Computed values

crystal	space group	system	method	mean initial-state estimate of the P 2p3/2 binding energy [eV]	range of the initial-state estimates of P 2p3/2 over the sites [eV]
K1 P3 Si2	C2/c	element: P	r2SCAN, initial state alone	127.09	0.90